Within DFT-PBEsol, a neutral Nb interstitial in ilmenite-type LiNbO3 in R-3 (40-atom cell) is found to have a total spin moment m$_{s}$ of the cell of 1.001 μB and a maximum site-projected spin moment of 0.218 μB.